Simulation summary

Crystal, Space group, Case, Method, Result
Ga3NP2, R3, "Se substituting for P (site 2 of 2), 1 in 8", DFT (r2SCAN), lattice parameter along the a axis 6.342 Å; unit-cell edge length c 17.90 Å; average bond length at the dopant site (4 nearest neighbors) 2.543 Å; relative change in mean atomic volume 2.154 %
θ-TaN, "P-6m2, no. 187", "P_N, on 1 of 18 sublattice sites", DFT (r2SCAN), lattice parameter along the a axis 2.963 Å; unit-cell edge length c 2.908 Å; average bond length at the dopant site (6 nearest neighbors) 2.343 Å; relative change in mean atomic volume 2.708 %
La2RhBi4, "P-4m2, no. 115", -, DFT (r2SCAN), lattice parameter along the a axis 4.650 Å; unit-cell edge length c 9.929 Å
Ti6IrNi, "Pm-3, no. 200", -, DFT (r2SCAN), lattice parameter along the a axis 4.963 Å; crystal density 7.309 g/cm^3; average nearest-neighbor distance 2.521 Å; Ni–neighbour distance averaged over the 12 closest atoms 2.764 Å
TaNbN, "P2_1/m, no. 11", -, DFT (r2SCAN), lattice parameter along the a axis 4.849 Å; b-axis lattice constant 3.104 Å; unit-cell edge length c 5.402 Å; crystal density 11.76 g/cm^3; average nearest-neighbor distance 2.160 Å; interaxial angle β in the conventional cell 90.12 deg
L12 TaIr3, "Pm-3m, no. 221", "Rh_Ir, on 1 of 24 sublattice sites", DFT (r2SCAN), lattice parameter along the a axis 3.897 Å; average bond length at the dopant site (12 nearest neighbors) 2.754 Å; relative change in mean atomic volume -0.104 %
Sn2Si2CGe3, "Cmm2, no. 35", "P_C (next to 4 Sn), x_P = 16.7%", DFT-PBEsol, lattice parameter along the a axis 7.988 Å; b-axis lattice constant 15.63 Å; unit-cell edge length c 5.547 Å; average bond length at the dopant site (4 nearest neighbors) 2.567 Å; relative change in mean atomic volume 1.818 %
MgCd2ZnO4, "P2/m, no. 10", -, hybrid DFT (HSE06), lattice parameter along the a axis 5.459 Å; b-axis lattice constant 3.151 Å; unit-cell edge length c 5.543 Å
LaAu3Ge, "P1, no. 1", "Al_Ge, on 1 of 7 sublattice sites", DFT-PBEsol, lattice parameter along the a axis 4.997 Å; b-axis lattice constant 4.974 Å; unit-cell edge length c 5.148 Å; average bond length at the dopant site (5 nearest neighbors) 2.597 Å; relative change in mean atomic volume -0.899 %
K2TaSnO6, "Fm-3m, no. 225", "In_Sn, on 1 of 4 sublattice sites", DFT (r2SCAN), lattice parameter along the a axis 8.118 Å; average bond length at the dopant site (6 nearest neighbors) 2.121 Å; relative change in mean atomic volume 1.496 %
MgMo2Si2, "P4/mbm, no. 127", -, DFT (r2SCAN), lattice parameter along the a axis 6.605 Å; unit-cell edge length c 3.323 Å
MgCr3VS8, "R3m, no. 160", "Ti_Cr, on 1 of 6 sublattice sites", DFT (r2SCAN), lattice parameter along the a axis 7.076 Å; unit-cell edge length c 16.93 Å; average bond length at the dopant site (6 nearest neighbors) 2.450 Å; relative change in mean atomic volume 0.841 %